First-principles data

| formula | space group | system | method | remark | result |
|---|---|---|---|---|---|
| solid Sn(C6H12NS2)2(C4H9)2 (C6H12NS2 has SMILES CCCCN(C)C(=S)[S-], C4H9 has SMILES [CH2-]CCC) | - | molecular crystal, sp. gr. C2/c, Z(primitive) = 2 | PBE0-D4//rev-vdW-DF2 | the same calculation in rev-vdW-DF2 missed its lab check on differences between like compounds; melting and decomposition are ignored; this method overstates metal-organics' vapor pressures, on average over tenfold | log10 of the vapor pressure in Pa (25 °C) -8.0; log10 of the vapor pressure in Pa (225 °C) 3.5; log10 of the vapor pressure in Pa (275 °C) 5.1; log10 of the vapor pressure in Pa (325 °C) 6.3; sublimation temperature at a vapor pressure of 1 Torr 460 K |
| β-Si3N4 | P63/m | P on N's site, charge -1, spin 1/2, on the N site with 3 Si at a mean 1.74 Å, about C1 symmetry, nucleus: P with 3 Si at 2.08 to 2.18 Å, part of the defect, 2.18 Å from the atom with the most spin | DD-PBE0 on HSE06 geometries | this charge is never the stable one | net spin on the atom (in its Voronoi cell) 0.005 electrons |
| Ge solute atom at the Σ9 (114) symmetric tilt grain boundary about the [1-10] axis in body-centred cubic Mo | - | one impurity atom per 0.84 nm² | DFT (r2SCAN) | not checked against measurements | free-surface segregation energy from a substitutional site in bulk Mo (negative if bound) (solute left where the cleavage finds it) -2.35 eV |
| amorphous Ga-Zn oxide (Ga:Zn = 5:1) | - | O atom (bonded to 3 Ga; 3.05 Å from the defect) (the higher in shift of 2 such) at an O vacancy holding one H (charge +1; as H on metal; the missing O was bonded to 2 Ga and 2 Zn; nearest metals Ga at 1.9 Å, Zn at 2.0 Å, Zn at 2.3 Å, Ga at 2.4 Å and Ga at 3.2 Å) | DFT (r2SCAN) | not checked against measurements; a learned potential made the glass; without the cell's charged background, about 0.2 eV higher per unit of positive charge; with the core hole its sign may differ | initial-state O 1s binding-energy shift (relative to its element's mean in the defect-free film) 0.79 eV; initial-state O 1s binding-energy shift (relative to the same atom without the defect) 0.31 eV |
| outward migration of atomic nitrogen at the silicon-terminated (111) surface of NiSi<sub>2</sub> | - | N_sub → N_ads at 2.0 atoms nm⁻², minimum-energy sites, subsurface site taken within the first 2.58 Å | BEEF-vdW on rescaled rev-vdW-DF2 geometries | not checked against measurements; a whole plane shifted sideways, so it may depend on the slab's size | overall barrier (without zero-point energy) 0.75 eV |
| Cu(100), with half a layer of Cl in fourfold hollows (c(2×2)) | - | reaction BuSH → SBu* + H* (by S-H scission, on the surface's metal atoms; BuSH = butanethiol), 1.01 nm² cell | r2SCAN+rVV10 | not checked against measurements; other bonds change too | reaction energy (from the separated reactants to the adsorbed products) 0.56 eV |
| a-InGaZnO (In:Ga:Zn = 2:1:1) | - | O atom (bonded to 3 In and 1 Zn at 2.04 to 2.40 Å), quenched structure 7, no defects | r2SCAN with semicore states | such values missed their lab check; a learned potential made the glass | quadrupole coupling C_Q of ¹⁷O 2.61 MHz |
| low-density a-InGaZnO<sub>4</sub> model with ρ = 5.24 g·cm⁻³ | - | Ga atom (neighbours O at 1.83, 1.85 and 1.94 Å; H at 1.59 Å; nearest metal Ga at 3.02 Å; 1.59 Å from the defect) at an O vacancy holding one H (charge +1; as H on metal; the missing O was bonded to 2 Ga and 1 Zn; nearest metals Ga at 1.8 Å, Zn at 2.0 Å, Ga at 2.7 Å, Zn at 3.1 Å and Zn at 3.6 Å) | r2SCAN ΔSCF | not checked against measurements; a learned potential made the glass; without the cell's charged background, about 0.2 eV higher per unit of positive charge | core-level Ga 2p binding-energy shift (relative to its element's mean in the defect-free film) 0.28 eV |
| pristine W(110) | - | C atom (in C6H6N; bonded to H and 2 C, and to 2 W of the surface) of the adsorbed product of the step aniline → NHPh* + H* (aniline dissociates at a bond to H), adsorption density 0.88 nm⁻² | PBEsol ΔSCF on r2SCAN+rVV10 geometries | its lab check passed, but had no case like this; the product may have lower forms | core-level C 1s binding energy (from the Fermi level, calibrated to one measured line) 284.60 eV |
| pentamagnesium digallide | Ibam, No. 72 | DFT-r2SCAN optimised structure, c<sub>0</sub> < a<sub>0</sub> < b<sub>0</sub> | r2SCAN+SOC + Boltzmann transport with a constant mean free path | the same calculation in r2SCAN missed its lab check; the mean Hall coefficient's sign depends on the scattering that is assumed | apparent carrier density from the size of the mean Hall coefficient at 295 K 30.3 ×10²² cm⁻³; Hall mobility at 295 K per nm of mean free path 0.131 cm²/(V s) |
| m-hafnium oxide | - | O-site F next to O-site N, charge 0, on the O site with 3 Hf at 2.04 to 2.14 Å and the O site with 4 Hf at 2.14 to 2.25 Å, atom: F with 3 Hf at 2.11 to 2.31 Å, 3 O at 2.53 to 2.71 Å and 1 N at 2.54 Å, part of the defect | HSE06 ΔSCF on r2SCAN geometries | such values missed their lab check, which had only other elements | core-level F 1s binding-energy shift (relative to F on O's site at charge +1) -0.47 eV |
| the reaction CH3N(CH3)CH2CHN(CH3)CH3* → CH3N(CH3)CHCHN(CH3)CH3* + H* on Ni-terminated δ-Ni2Si(100) (axes b < a < c) | - | - | r2SCAN+rVV10//rev-vdW-DF2 | not checked against measurements | reaction energy (each species adsorbed separately) 0.25 eV |
| Sn(OH)<sub>3</sub>–OSn(OH)<sub>3</sub> + H2O (aqueous Sn–O cleavage assisted by NH<sub>3</sub>, SnO<sub>2</sub> cluster model) | - | 3 additional explicit water molecules, 1 M etchant, hydrolysis | r2SCAN-D4/SMD//B3LYP-D4 | this method missed its lab check; the metal has fewer neighbors than in many solids, so may react far more easily than its film; the metal may hold too few waters; ωB97M-V's barriers on metals are below measured ones; forms with a further bridge, which can be much lower, were left out | Gibbs energy barrier at 25 °C (largest rise from the reactants or any minimum reached first) 35.1 kJ/mol; log10 of the Eyring rate per bond in s⁻¹ (25 °C, 1 mol/L of etchant) 6.6 |
| HZO | Pc, No. 7 | O-site C next to O-site C, polar orthorhombic phase, Hf and Zr in alternate (001) planes, charge +2, on the O site with 2 Hf at 2.04 to 2.13 Å and 1 Zr at 2.17 Å and the O site with 2 Hf at 2.04 to 2.14 Å and 1 Zr at 2.17 Å, atom: Hf with 5 O at 1.96 to 2.16 Å and 2 C at 2.29 to 2.31 Å, 2.3 Å from the defect | HSE06 ΔSCF on r2SCAN geometries | such values missed their lab check, which had only other elements; the frozen core may make Hf's shifts 10 to 20% too large | core-level Hf 4f binding-energy shift (relative to the perfect crystal) 0.19 eV |
| polar orthorhombic (Pca21) Hf<sub>0.5</sub>Zr<sub>0.5</sub>O<sub>2</sub> with Ho on 6.25% of the cation sites and compensating vacancies on 1.56% of the O sites | - | zero pressure, one Hf<sub>15</sub>Zr<sub>15</sub>Ho<sub>2</sub>O<sub>63</sub> SQS | DFT-PBEsol | not checked against measurements | lattice constant a 5.254 Å; lattice constant b 5.050 Å; lattice constant c 5.084 Å |
| pair of neutral Ag and Ir atoms in vacuum | - | lowest state identified, spin-unrestricted SCF | scalar-relativistic r2SCAN | - | net number of unpaired spins (1.3 Å apart) 2; net number of unpaired spins (1.4 Å apart) 2; net number of unpaired spins (1.5 Å apart) 2; net number of unpaired spins (1.6 Å apart) 2; net number of unpaired spins (1.8 Å apart) 2; net number of unpaired spins (2 Å apart) 2 |